Calculations on a ruthenium interstitial defect in ferroelectric LN (space group R3c, no. 161) (chemical potentials referenced to the elemental phases) with rev-vdW-DF2 with HSE06 band edges (remark: a lower state may be missing; an unsure finite-size correction; the guest may have taken a host atom's site; not checked against measurements) yield a formation energy with Fermi level in mid gap of 0.76 eV and a most stable charge with Fermi level in mid gap of 4 e.

With r²SCAN+rVV10 with HSE06 band edges, we obtain for Sc on Sn's site in α-SnO (space group P4/nmm) (with the pure elements as reservoirs) (remark: an unsure finite-size correction; not checked against measurements) a formation energy with Fermi level in mid gap of -3.51 eV and a most stable charge with Fermi level in mid gap of 1 e.